Simulation summary

* alpha-quartz SiO2 (P3221), interstitial C, charge -2, C1 symmetry: r²SCAN C–O bond length at the defect 1.456 Å, total magnetic moment (spin contribution) 0 μB
* gaseous isocyanic acid (HNCO), C atom (bonded to O and N), free molecule: r2SCAN+rVV10 r(C-O) 1.16 Å, r(C-N) 1.21 Å
* clean Si-Co-Si trilayer-terminated CoSi2(111), C atom (bonded to O and Mo; one of 5 alike) of intact adsorbed Mo(CO)6, adsorption density 0.91 nm⁻²: r2SCAN+rVV10 (remark: at best metastable, as a reacted form is lower) r(C-O) 1.15 Å, r(C-Mo) 2.08 Å, vertical position with respect to the top non-H surface atom prior to adsorption 2.5 Å
* clean (110)-oriented RuAl surface, C atom (bonded to O and W, and to 2 Ru and Al of the surface; one of 3 alike) of intact adsorbed W(CO)6, adsorption density 1.00 nm⁻²: r2SCAN+rVV10 (remark: at best metastable, as a reacted form is lower) r(C-O) 1.24 Å, r(C-W) 2.29 Å, shortest C–Ru bond length to the surface 1.96 Å, largest C(adsorbate)–Ru(surface) bond distance 2.26 Å, carbon–aluminum bond distance to the surface 2.35 Å, vertical position with respect to the top non-H surface atom prior to adsorption 1.5 Å
* Mo(110)-(2×1) with 0.5 ML of O in threefold hollow sites, C atom (bonded to O, and to 2 Mo of the surface) of intact adsorbed CO, adsorption density 0.89 nm⁻²: r2SCAN+rVV10 r(C-O) 1.16 Å, shortest C–Mo bond length to the surface 2.01 Å, largest C(adsorbate)–Mo(surface) bond distance 2.54 Å, vertical position with respect to the top non-H surface atom prior to adsorption 0.7 Å
* Si(100)-(2×1), with one H on each dimer atom, C atom (in C10H14IrO4; bonded to O and 2 C; one of 4 alike) of the adsorbed product of the step Si-H* + Ir(acac)3 → Si-Ir(acac)2* + Hacac, coverage 0.85 per nm²: r2SCAN+rVV10 (remark: the product may have lower forms) r(C-O) 1.28 Å, C-C bond length (min) 1.40 Å, largest bond length d(C–C) 1.50 Å, vertical position with respect to the top non-H surface atom prior to adsorption 3.0 Å
* clean Ru(0001), C atom (bonded to 2 O, and to 3 Ru of the surface) of intact adsorbed CO2, adsorption density 0.99 nm⁻²: r2SCAN+rVV10 r(C-O) 1.29 Å, shortest C–Ru bond length to the surface 2.08 Å, largest C(adsorbate)–Ru(surface) bond distance 2.36 Å, vertical position with respect to the top non-H surface atom prior to adsorption 1.6 Å
* clean (110)-oriented NiAl surface, C atom (in C5CrO5; bonded to O and Cr; one of 4 alike) of reacted Cr(CO)6 (split into C5CrO5 (on Al and Ni) and CO (on Ni)), adsorption density 1.08 nm⁻²: r2SCAN+rVV10 (remark: other products may be lower) r(C-O) 1.14 Å, r(C-Cr) 1.88 Å, vertical position with respect to the top non-H surface atom prior to adsorption 3.9 Å